DFT results

GGA-PBEsol gives U3O8 (P-62m) a theoretical density of 8.564 g/cm3, a mean nearest-neighbour (NN) spacing of 2.105 Å, an a-axis lattice constant of 6.761 Å, a unit cell dimension c of 4.124 Å and a minimum pair distance r_min around U sites of 2.063 Å. As measured, U3O8 (α, Amm2) has a density of 8.3 g/cm³ (theoretical density).

optB88-vdW predicts that Li2CaZrAs4 (P4mm) ((110) biaxial strain, ε = +1.5%) has a mean atomic volume of 20.0 A^3/atom.

GGA-PBEsol gives CoGaAl2 (Cmcm) a mean atomic volume of 13.8 A^3/atom.

PBEsol+D3(BJ)-ATM predicts that Ag2SnS2Te (Imm2) has an enthalpy of formation of -0.19 eV per atom.

r²SCAN predicts that CdAg2C2O6 (P-3) (remark: doubtful) has a direction-averaged hole mass mh (harmonic mean) of 1.946 m_e.

LDA predicts that ZrNbW4Cr2N4 (I4mm) (+2.4% uniaxial strain parallel to [001]) has an electronic DOS in a window of about ±0.4 eV centered on the Fermi energy of 0.388 states/eV per atom.

GGA-PBEsol gives Ba3FeSn2O9 (P-3m1) (+1.6% [11-20] uniaxial strain, lateral dimensions fixed) a magnetic moment per atom of 0.27 Bohr magnetons per atom.

SevenNet-0 (machine-learned potential) predicts that Mn3Se4 (Fd-3m) (remark: not the ground state) has a frequency of the lowest Γ-point optical mode (negative values denote imaginary frequencies) of 63.00 cm-1.